* the reaction Zn(C2H5)* + RuF5* → Zn(C2H5)F* + RuF4* on Ru(0001): rev-vdW-DF2 (remark: further bonds break past the saddle) Ru-F distance in the transition state (breaking bond) 2.52 Å, Zn-F distance in the transition state (forming bond) 2.10 Å, magnitude of the transition state's imaginary frequency (rigid slab) 112 cm-1, net Bader charge on the adsorbate in the transition state -1.21 e, zero-point correction to the forward barrier -0.06 eV